Simulation summary

According to r2SCAN+rVV10, Ir_Ge in cristobalite-like GeSe2 (I-42d) has a shortest Ir–Se bond length, q = -2 of 2.37 Å, an Ir off-site displacement, q = -2 of 0.61 Å, a shortest Ir–Se bond length, q = -3 of 2.39 Å and an Ir off-site displacement, q = -3 of 0.58 Å.